First-principles data

Task: estimate the DFT-HSE06 result for hexagonal Ta₇InO₁₉ (P-6c2).
Answer: calculated energy gap 3.69 eV

Q: What does DD-RSH-CAM with spin-orbit coupling give for monoclinic SnCdK₂O₄ (C2)?
A: The calculated energy gap is 4.93 eV.

Q: What does GW (G0W0@r²SCAN) give for tetragonal CdMgGe₂As₄ (I-4) (start: r²SCAN)?
A: The calculated energy gap is 1.20 eV.

Q: What does DD-r²SCANH with spin-orbit coupling give for monoclinic In₂MgCu₂S₅ (Cm)?
A: The calculated energy gap is 1.37 eV.

Task: estimate the DFT-HSE06 result for monoclinic Ga₂Ag₂Se₃S (C2).
Answer: calculated energy gap 1.76 eV

Q: What does DFT-r2SCAN give for tetragonal Sn₂Pt₅ (P4/mmm)?
A: The calculated energy gap is 0.00 eV.

Q: What does DFT-HSE06 give for monoclinic Al₁₆As₁₅PS₄₈ (Cm)?
A: The calculated energy gap is 1.84 eV.

Task: estimate the DFT-HSE06 result for Sr2Ti6O11N2 (C2/m).
Answer: calculated energy gap 3.24 eV